Calculated properties

Compound & Case & Method & W-O distance (bond to the leaving group) [Å] & Magnitude of the imaginary frequency [cm-1] \\
\hline
third transition state in the aqueous cleavage of the W-O bond of WO2(OH)-OWO2OH (a cluster model of WO3) by two HF & 3 further explicit waters, etchant at 1 mol/L, its parts already together, a path on which the metal first binds the new group; at this point: W-O breaks & B3LYP-D4/C-PCM & 3.256 & 62 \\
fourth transition state in the aqueous cleavage of the W-O bond of WO2(OH)-OWO2OH (a cluster model of WO3) by H2O2 (keeping its O-O bond) & 3 further explicit waters, etchant at 1 mol/L, a path on which the metal first binds the new group; at this point: H transfer & B3LYP-D4/C-PCM & 2.330 & 436 \\